With rev-vdW-DF2, we obtain for P substituting for O (site 4 of 4) in Na2MgH4S2O8 (space group P-1) (1 in 16) a net spin magnetic moment per cell of 1.001 μB and a largest on-site spin moment of 0.332 μB. With DFT-HSE06, we obtain for the neutral iridium vacancy (V_Ir) in Ir2HgO6 (space group P-31m, #162) (supercell of 27 atoms) (remark: doubtful) a net spin magnetic moment per cell of 1.045 μB and a largest on-site spin moment of 1.116 μB. With SCAN+rVV10, we obtain for a tellurium-for-chlorine substitution (Te_Cl) (site 1 of 2) in CaHCl2 (space group P-1, #2) (1 out of 20) a net spin magnetic moment per cell of 1 μB and a largest on-site spin moment of 0.456 μB. With DD-RSH-CAM, we obtain for a tin-for-bismuth substitution (Sn_Bi) in Ca4BiTe2I (space group I4/mmm, #139) (1 out of 4) a net spin magnetic moment per cell of 1 μB and a largest on-site spin moment of 0.294 μB. With DFT-PBEsol, we obtain for a palladium-for-copper substitution (Pd_Cu) in GeCu2O4 (space group Fddd, #70) (1 out of 8) a net spin magnetic moment per cell of 0.937 μB and a largest on-site spin moment of 0.575 μB. With r2SCAN+D3(BJ), we obtain for a nitrogen-for-oxygen substitution (N_O) in BeCdO2 (space group I-42d, #122) (5% N doping) a net spin magnetic moment per cell of 1 μB and a largest on-site spin moment of 0.532 μB. With rVV10, we obtain for an indium-for-mercury substitution (In_Hg) (4-fold site) in Hg2TeBr3 (space group P21/c, #14) (6.25% In doping) a net spin magnetic moment per cell of 1 μB and a largest on-site spin moment of 0.232 μB. With vdW-DF-cx, we obtain for a manganese-for-chromium substitution (Mn_Cr) in CrN (space group I4/mmm, #139) (1 out of 16) (remark: doubtful: the moment doesn't fit the electron count, so bands are partly filled on this k-mesh) a net spin magnetic moment per cell of 0.648 μB and a largest on-site spin moment of 2.838 μB.